DFT results

Ba1 Ge1 Li2 O4(100) [I-42m, No. 121] (slab thickness = 13.4 Å) was studied in PBEsol, where its EA equals 2.9 eV.
Within r2SCAN, the (11-20) facet of sodium lithium copper fluoride (NaLiCuF6) [P312, No. 149] (slab thickness = 5.0 Å) is found to have a surface formation energy of 0.4 J/m².
intermetallic YNi2Al2 [I4/mmm, No. 139] was studied in r2SCAN, where its formation enthalpy equals -0.6 eV atom⁻¹.
Substitutional As on the Se site (As_{Se}) (site 3 of 3) in ordered KTe0.5Se1.5 [P2_1/c, No. 14] (substituted fraction x = 1/12) was studied in r²SCAN+D3(BJ) (remark: doubtful: it includes the strain energy of another functional's geometry), where its substitutional energy equals 0.8 eV.
The (11-20) surface of ZnHfN2 [P3m1] (8.1 Å film) was studied in vdW-DF2, where its E_vac − E_VBM equals 4.4 eV.
Within HSE06, substitutional As on the Se site (As_{Se}) (site 1 of 3) in ordered Cd0.875Zn0.125S0.625Se0.375 [P3m1, No. 156] (substituted fraction x = 1/9) (remark: doubtful: it includes the strain energy of another functional's geometry) is found to have a substitutional energy of 2.4 eV.
Within LDA, the (001) facet of SnO2 (stannic oxide) [Fd-3m, No. 227] (slab thickness = 11.2 Å) is found to have a surface formation energy of 1.1 J/m².
Within r²SCAN+D3(BJ), a neutral Nb vacancy (site 2 of 2) in TiNb [I4/mmm] (32-atom cell) is found to have a DOS within ~0.4 eV of EF of 1.449 states/eV per atom.
Within r2SCAN, the (10-10) facet of cesium nickel iodide (CsNiI3) [P6_3/mmc, No. 194] (slab thickness = 20.5 Å) (remark: not the ground state) is found to have an E_vac − E_VBM of 4.9 eV.
A neutral Ga antisite on the P site (Ga_{P}) (site 4 of 4) in ordered Ga0.875Al0.125P0.5As0.5 [R3m, No. 160] (relative to the pure elements, supercell of 48 atoms) was studied in PBEsol, where its ΔEf equals 2.3 eV.
Within r2SCAN, intermetallic TiCu2(010) [Cmcm, No. 63] (slab thickness = 4.5 Å) is found to have a vacuum work function of 4.6 eV.
Within r2SCAN, substitutional Na on the Ni site (Na_{Ni}) in awaruite (Ni3Fe) (substituted fraction x = 1/24) is found to have a substitutional energy of 2.9 eV.
Within MS-PBEl, the (100) surface of Mg3S2Se [Immm] (5.6 Å film) is found to have a surface formation energy of 1.0 J/m².
Cu2 O2 S1 Se1 Y2 [Imma, No. 74] was studied in r²SCAN+rVV10 (remark: doubtful: it includes the strain energy of another functional's geometry), where its excess enthalpy over a mechanical mixture of P4/nmm YCuOSe and P4/nmm YCuOS equals 3.753 meV/atom.
Within EV93, intermetallic CrIr5(110) [P4/mmm, No. 123] (slab thickness = 7.6 Å) is found to have a net magnetization of 0.2 μ_B/atom.
A neutral missing Sn atom (V_{Sn}) in intermetallic Ti2NbSn [P4/mmm, No. 123] (supercell size: 32 atoms) was studied in r²SCAN+SOC, where its DOS within ~0.4 eV of EF equals 0.951 states/eV per atom.
Within HSE12, the (11-20) surface of CeTi2O6 [P-31m] (5.1 Å film) (remark: doubtful: it includes the strain energy of another functional's geometry) is found to have a surface formation energy of 0.9 J/m².
Within MACE-MPA-0 (machine-learned potential), intermetallic Hf2Au2In [P4_2/mnm, No. 136] is found to have an elastic tensor component C44 of 44.31 GPa, a ν (Hill average) of 0.362, a longitudinal sound velocity vl (polycrystalline) of 3.633 km s⁻¹, a S-wave velocity of the polycrystalline material of 1.689 km s⁻¹ and a Debye temperature from elastic constants of 207.5 K.
Within PBEsol, a thin (100)-oriented layer of platinum telluride (PtTe5) (~10 Å thick, outermost Te replaced by Se) is found to have a vacuum work function of 5.3 eV.
intermetallic YNi2In(10-10) [P6_3/mmc, No. 194] (slab thickness = 3.8 Å) was studied in r2SCAN, where its surface formation energy equals 1.7 J/m².
Within r2SCAN, substitutional Se on the C site (Se_{C}) (site 1 of 7) in 21R-silicon carbide (14.3% Se-doped) is found to have a calculated energy gap between occupied and unoccupied states of 0.000 eV.
A thin (001)-oriented layer of intermetallic AuBi (thickness ≈ 12 Å) was studied in optB88-vdW, where its DOS within ~0.2 eV of EF equals 0.475 states/eV per atom.
A sheet of ZrS3 [P21/m] (2 layers) was studied in HSE06+D3, where its calculated energy gap equals 2.0 eV. Measurements on bulk ZrS3 (ZrSe3 type, P21/m) find an optical gap of 2.2 eV (optical absorption).
thallium rhenium bromide (Tl2ReBr6) [C2/m, No. 12] was studied in rVV10 (remark: not the ground state), where its mean atomic volume equals 31 Å³ per atom.
The (110) facet of niobium selenide (Nb5Se4) [I4/m, No. 87] (slab thickness = 7.0 Å) was studied in HSE03 (remark: doubtful: the average over energy may be far from the value at the Fermi level itself, and can even change the other way), where its DOS within ~0.2 eV of EF equals 0.579 states/eV per atom.
Zn substituting for Sn in Ti2Sn [P63/mmc] (1 in 12) was studied in LDA, where its DOS within ~0.4 eV of EF equals 1.015 states/eV per atom.
Within SevenNet-0 (machine-learned potential), S7 Se1 Sn3 Ti1 [Pm, No. 6] (remark: doubtful: it includes the strain energy of another functional's geometry) is found to have a formation enthalpy of -0.6 eV atom⁻¹.
Within HSE06, substitutional P on the Se site (P_{Se}) (6-fold site) in a sheet of Bi2 Se2 Te1 (substituted fraction x = 1/14) (remark: doubtful) is found to have a total spin magnetic moment of the cell of 1 μ_B.
Within vdW-DF2, substitutional Ta on the Mo site (Ta_{Mo}) in ZrMo2O8 (zirconium molybdate) [C2/m, No. 12] (substituted fraction x = 1/8) is found to have a total spin magnetic moment of the cell of 1 μ_B and a largest on-site spin moment of 0.776 μ_B.
barium lanthanum niobium oxide (Ba2LaNbO6) [C2/m, No. 12] was studied in HSE06, where its calculated maximum gap around the Fermi energy equals 4.593 eV and its calculated energy gap between occupied and unoccupied states equals 4.593 eV.
Within r²SCAN+rVV10, As2 Co2 Cu1 O8(001) [P-1, No. 2] (slab thickness = 18.7 Å) is found to have a net magnetization of 0.5 μ_B/atom.
Within r²SCAN+rVV10, substitutional Ag on the Ta site (Ag_{Ta}) in cubic perovskite KTO (12.5% Ag-doped) is found to have a calculated energy gap between occupied and unoccupied states of 0.000 eV.